an interstitial O2 molecule in amorphous In-Ga-Zn oxide (In:Ga:Zn = 2:1:1) (at a site beside a void where it rests at charge 0 as a triplet O2 molecule, with O bonded to In at 2.43 Å, and O bonded to no metal, Fermi level at the conduction band minimum, against O2 gas) was studied in HSE06 (remark: a learned potential made the glass; not checked against measurements, and a related check on crystals missed; without dispersion; one site in one model), where its formation energy in charge state 0 equals 1.18 eV, its formation energy in charge state -1 equals 0.34 eV and its formation energy in charge state -2 equals 0.08 eV.

Within transition-state theory on r²SCAN+rVV10 (no better than guessing on published processes), the initial uptake of (cyclopentadienyl)tris(dimethylamido)hafnium after the inhibitor bis(dimethylamino)dimethylsilane (100 Pa; a layer with a one-molecule gap in each cell wherever it stays) on bare Ru(0001) as against amorphous HfO$_{2}$ with 6.7 × 10¹⁴ OH/cm² (partial pressure of the precursor: 10 Pa) (remark: this method missed its lab check on sticking probabilities; first steps on ideal surfaces, not a film's selectivity; one patch of a glass that a learned potential made; this approach missed its lab check on selectivity; uptake on HfO2 is rough; uptake on Ru(0001) may be too high) is found to have a log10 of the relative uptake rate on Ru(0001) versus HfO$_{2}$ at 150 °C of 0.8, a log10 of the relative uptake rate on Ru(0001) versus HfO$_{2}$ at 250 °C of 2.7 and a log10 of the relative uptake rate on Ru(0001) versus HfO$_{2}$ at 350 °C of 3.8.

Within RPBE//rev-vdW-DF2, the reaction Al(Cp)* → Al* + (Cp)* on Al/Co-terminated CoAl(110) (remark: this method puts whole depositions too far uphill) is found to have a reaction energy with each species adsorbed separately of 1.15 eV.

A C atom (bonded to 2 H, O and C) of gaseous 1-methoxy-2-methyl-2-propanol (Hmmp) (isolated molecule) was studied in RPBE ΔSCF on r²SCAN+rVV10 geometries, where its C 1s CEBE (vs. vacuum, calibrated to one measured line) equals 291.82 eV and its C 1s core-level shift with respect to C bound to 4 H atoms in gaseous CH$_{4}$ equals 0.97 eV.

A Be substitutional on Al in alpha-alumina (space group R$\bar{3}$c) (charge state +3, off-center Be, free-carrier scattering neglected, defect concentration 1×10²⁰ cm⁻³) was studied in HSE06 (partly with r²SCAN force constants) + T-matrix and Boltzmann transport (remark: the same calculation in r2SCAN missed its lab check on dopants that give free carriers), where its average mass-only phonon-defect scattering rate at 2 THz equals 0.031 ns⁻¹, its average mass-only phonon-defect scattering rate at 3 THz equals 0.16 ns⁻¹, its average mass-only phonon-defect scattering rate at 4 THz equals 0.51 ns⁻¹, its average mass-only phonon-defect scattering rate at 6 THz equals 2.9 ns⁻¹, its average mass-only phonon-defect scattering rate at 8 THz equals 13 ns⁻¹ and its average mass-only phonon-defect scattering rate at 12 THz equals 21 ns⁻¹.

Within r²SCAN molecular dynamics, the recoil ejection of Cl from the surface of initially bare Ru(0001), then modified (added Cl: 11.9 per nm²) (kick along the outward normal to the Cl atom, which has 1 Cl-Ru bond to the surface and is outermost, 0.76 nm² cell at 0 K, one trajectory after a recoil of 2.976 eV) is found to have a spin moment inside the atomic spheres of the chlorine at 14.65 fs of 0.00 μB, a spin moment inside the atomic spheres of the chlorine at 28.03 fs of 0.00 μB, a spin moment inside the atomic spheres of the chlorine at 47.21 fs of 0.00 μB, a spin moment inside the atomic spheres of the chlorine at 71.15 fs of 0.28 μB and a spin moment inside the atomic spheres of the chlorine at 97.94 fs of 0.38 μB.

an extra Mo atom in amorphous Ru50Ta50 (relaxed from the largest voids, mean over sites) was studied in PBEsol on r²SCAN geometries (remark: not checked against measurements; a learned potential made the glass), where its solution energy relative to bulk Mo equals 0.47 eV and its E$_{sol}$(TS) of the lowest-barrier hop, ref. bulk Mo equals 2.09 eV.

The reaction H* + H* → H2(g) (recombinative desorption) at neighbouring atoms of two dimers in one row (Si-H and C-H) on H-covered Si(001)-2×1 (2.36 nm² cell) was studied in HSE06-D3(BJ)//r²SCAN+rVV10 (remark: not checked against measurements), where its reaction energy to the separated products equals 2.89 eV, its ΔE$_{rxn}$ (adsorbed products, before desorption) equals 2.82 eV and its energy of desorption of the gaseous product equals 0.08 eV.

Within r²SCAN with a full core hole, an O atom (neighbours Zn at 2.02 Å (which has 5 O), In at 2.09 Å (4 O), In at 2.32 Å (5 O), In at 2.33 Å (5 O); 2.53 Å from the defect) at an O vacancy (charge +2; the missing O was bonded to 1 In, 1 Ga and 1 Zn; nearest metals Zn at 2.1 Å, Ga at 2.4 Å, In at 2.5 Å, In at 3.0 Å and Zn at 3.0 Å) in amorphous In-Ga-Zn oxide (In:Ga:Zn = 4:2:3) (remark: such values missed their lab check; a learned potential made the glass) is found to have a change in oxygen K-edge X-ray absorption onset energy from that of the same atom without the defect of -0.89 eV and a centre-of-gravity shift of the O K-edge absorption spectrum with respect to the same atom in the defect-free cell of -0.19 eV.

Within PBE0-D3(BJ), the gas-phase reaction Ir(hfac)(CO)2 → Ir(CF3)(CO)2 + CF3C(O)CHCO (hfac: hexafluoroacetylacetonate) (remark: not checked against measurements) is found to have a ΔH$_{r}$(T = 298 K) of 293.7 kJ mol⁻¹ and a reaction entropy at 298 K and 1 bar of 232 J/(mol K).

The reaction Si-H + HBr → Si-Br + H2 of one molecule with one Si-H bond in SiN:H (amorphous, H content 20 at.%, model Si$_{44}$N$_{62}$H$_{26}$) (single representative site, d(Si–H) = 1.47 Å, attacked Si coordination: 1 H + 3 N, leaving H coordination: 1 Si) was studied in r²SCAN+rVV10 (remark: the glass is a bond-switching model; the highest of 2 saddles; rough, as the saddle's unstable mode wasn't resolved), where its zero-point energy correction to the transition-state energy relative to the free gas and the empty glass equals 0.02 eV.

Within ωB97M-V without VV10//ωB97X-D3(BJ), gaseous SiF2(NiPr2) (name: (diisopropylamido)difluorosilicon) is found to have a dipole moment μ of 3.15 D.

Within HSE06 ΔSCF on r²SCAN+rVV10 geometries, a Si atom (bonded to 2 F, and to N of the surface) of intact adsorbed SiF2 on β-Si3N4(0001) with 6.0 NH2 and 6.0 NH per nm² (coverage 0.67 per nm²) (remark: not checked against measurements; at best metastable, as a reacted form is lower) is found to have a Si 2p3/2 core-level shift with respect to Si bound to 2 F atoms in gaseous SiF$_{2}$ of -4.88 eV.

Within scalar-relativistic CCSD(T), a pair of neutral Be and Xe atoms in vacuum (ΔE = E$_{pair}$ − ΣE_atom, lowest electronic state identified) (remark: not checked against measurements) is found to have an interatomic potential energy U(r) at r = 0.125 Å of 9845.9 eV, an interatomic potential energy U(r) at r = 0.15 Å of 7197.3 eV, an interatomic potential energy U(r) at r = 0.2 Å of 4244.2 eV, an interatomic potential energy U(r) at r = 0.25 Å of 2672.3 eV, an interatomic potential energy U(r) at r = 0.3 Å of 1770.4 eV and an interatomic potential energy U(r) at r = 0.35 Å of 1232.9 eV.

Within r²SCAN + T-matrix and Boltzmann transport, P at an interstitial site in zinc-blende gallium arsenide (space group F$\bar{4}$3m) (net charge +1 per defect, number density 1 x 10^20/cm^3, scattering by free charge carriers excluded) (remark: this method missed its lab check on dopants that give free carriers; the defect's scattering is probably a little low) is found to have a relative reduction in κ$_{ph}$ (300 K) of 60 % and a defect-induced thermal resistivity at 300 K of 35 m K/kW.

a free-standing (100) film of 6 cation layers cut from brookite (Pbca) TiO2 (indexed on a 9.2 × 5.4 × 5.1 Å cell, in-plane lattice relaxed, with areas as cut, bare) was studied in r²SCAN+rVV10 (remark: this method missed its lab check), where its relative change in interlayer spacing from the bulk value for cation layers 1 and 2 (layer 1 at the surface, mean of the two faces) equals -5.8 %, its relative change in interlayer spacing from the bulk value for cation layers 2 and 3 (layer 1 at the surface, mean of the two faces) equals -1.5 % and its relative change in interlayer spacing from the bulk value for cation layers 3 and 4 (layer 1 at the surface, mean of the two faces) equals -3.0 %.